First-principles data

We ran DFT (PBEsol) on Co3Pt3Ni2 intermetallic [Fmmm, orthorhombic] (remark: doubtful: the cell and its end members may not have kept one structure) and found that its enthalpy of mixing ΔH_mix from the Pm-3m end members Co3Ni and Pt3Ni is -21.54 meV/atom.